Crystal	Symmetry	System	Functional	Remark	Result
Σ11(113)[1-10] symmetric tilt boundary in an fcc Cu bicrystal	-	-	DFT (PBEsol)	the same calculation in r2SCAN missed its lab check	GB energy 0.361 J/m2
W(C6H6)_ads → W_ads + C6H6_ads step on Si-terminated WSi2(112) with the tetragonal structure	-	-	rev-vdW-DF2	this method puts whole depositions too far uphill	reaction energy E_rxn, non-interacting separate adsorbates 1.78 eV
isolated slab with 8 metal-atom layers built from bulk ferroelectric Pca21 HfO2 in the (101) orientation	-	polar c axis, coverage of 1 NH3 per 36 Å² on each face	LDA on r2SCAN+rVV10 geometries	not checked against measurements	E(parent bulk) − E(monoclinic P21/c bulk) 48.6 meV per cation
amorphous In-Zn oxide (In:Zn = 1:3)	-	Zn atom (bonded to 4 O at 1.98 to 2.05 Å), defect-free, quenched sample 2	r2SCAN with semicore states	such values missed their lab check; a learned potential made the glass	⁶⁷Zn quadrupole coupling constant (C_Q) -14.7 MHz
ZnInGaO4	R3m, rhombohedral	substitutional tantalum impurity at the indium site (Ta_In), orientationally averaged, ordered configuration, 1×10²⁰ cm⁻³ defects in the +2 charge state, without scattering by free carriers	HSE06 (partly with r2SCAN force constants) + T-matrix and Boltzmann transport	the same calculation in r2SCAN missed its lab check on dopants that give free carriers; the defect's scattering is probably a little low; the real, disordered material conducts heat much less well	LTC at 300 K with the defect modelled solely by changes in interatomic force constants 21.5 W m-1 K-1
polar orthorhombic (Pca21) HfO2 with Y on 3.12% of the cation sites, Gd on 3.12% of the cation sites and compensating vacancies on 1.56% of the O sites	-	stress-free, one quasi-random Hf30YGdO63 cell, single domain, axis 1 the long one and 3 along the polarization as counted from fluorite	r2SCAN+rVV10	not checked against measurements	stress-form piezoelectric constant (e33) -1.41 C/m²; stress-form piezoelectric constant (e31) -1.39 C/m²; stress-form piezoelectric constant (e32) -1.45 C/m²; stress-form piezoelectric constant (e15) -0.20 C/m²; stress-form piezoelectric constant (e24) 0.59 C/m²
OH-terminated amorphous SiO2 (4.1 OH nm⁻²)	-	etch step (*O)2SiF2 + PF5(g) → (*O)SiF3 + *OPF4 (PF5 breaking the Si-O back bond; once the site has reacted with 1 HF), site: Si, initial bonds: F 1.57 Å, F 1.58 Å, O 1.59 Å, O 1.61 Å, bond broken: 1.59 Å, cell area: 1.45 nm²	rev-vdW-DF2//r2SCAN+rVV10	not checked against measurements; one patch of a glass that a learned potential made; one site of one small amorphous model; the surface is metastable, as it has a lower form	ΔE_ads prior to reaction (< 0 when bound) -0.44 eV; relative energy of the product (separated reactants = 0) -0.52 eV
NiSi	Pnma, orthorhombic	nickel vacancy diffusion, self-diffusion, lattice parameters ordered b < a < c	RPBE on r2SCAN geometries	not checked against measurements; an upper bound; activation energies built on it missed their lab check	migration barrier in all three dimensions 2.29 eV
Ta	Im-3m, cubic	freestanding 1.15 nm (111) film, number of atomic layers: 12, T: 300 K, transport axis: [10-1]	DFT (r2SCAN)	not checked against measurements; magnetic here, unlike the bulk, perhaps spuriously; functionals differ widely on its moments	ballistic electrical conductance per unit transverse length 5.98 G₀/nm; specific ballistic conductance Gb/A 0.404 ×10¹⁵ S/m²; ballistic conductance per area normalized to the bulk value 0.238; σ/σ_bulk (same constant τ) 0.0881; relative contribution of the higher-conductance spin channel to the ballistic conductance 50 %
the gas-phase dissociative electron attachment e⁻ + SiClI → SiI⁻ + Cl	-	-	PBE0-D3(BJ)//ωB97X-D3(BJ)	not checked against measurements	thermodynamic threshold energy at 0 K 2.69 eV
clean W(110) surface	-	reaction HfCp2Cl2 → Hf(C5H5)2Cl* + Cl* (HfCp2Cl2 = dichlorobis(cyclopentadienyl)hafnium) at a full inhibitor layer of acetylacetone (enol) (bound by Hacac → C5H7O2* + ½ H2; 2.7 per nm²), 1.48 nm² periodic slab, gas held at 10 Pa	transition-state theory on optB88-vdW//r2SCAN+rVV10	not checked against measurements; other bonds change too; the inhibitors move aside, over an unknown barrier; with estimated vibrations	Arrhenius activation energy referenced to the adsorbed state at 250 °C 0.47 eV; log10 of the surface reaction rate constant relative to the adsorbed state, k in s⁻¹, T = 250 °C 7.5; log10 of the one-way (forward) rate per site in s⁻¹ at 250 °C, with no reverse reaction -0.9
pair of neutral Be and W atoms in vacuum	-	pair energy minus the sum of the isolated-atom energies, lowest state found	scalar-relativistic MP2	not checked against measurements	V(r = 0.45 Å) 646.2 eV; V(r = 0.5 Å) 470.8 eV; V(r = 0.6 Å) 265.1 eV